Calculated properties

[LDA] Li2AgSn2(001) (I4_1/amd, tetragonal), 19.8 Å film (remark: doubtful: it includes the strain energy of another functional's geometry): surface energy σ = 1.16 J m⁻²
[LDA] WMo2(001) (Cmcm, orthorhombic), 4.4 Å film: density of states N(E) averaged over approximately E_F ± 0.2 eV = 0.945 states/eV per atom
[PBE+D4] CaO(110), 13.3 Å film: E_vac − E_CBM = 1.34 eV [measured: CaO (Fm-3m): electron affinity 0.8 eV (approximate)]
[PBE] YTaO4 (P21): CBM effective mass = 1.59 m_e